1. isolated Cu adatom on Ru(0001) with 25% W in the top layer: r²SCAN+rVV10 (remark: the added element's arrangement is assumed) adatom–Ru bond length (shortest) at the most stable site 2.48 Å, height above the topmost atom of the clean surface at the most stable adsorption site 1.95 Å, Bader charge in the most favourable adsorption site -0.01 e, unsigned Hirshfeld spin moment of the adatom in its ground-state adsorption site 0.00 μ_B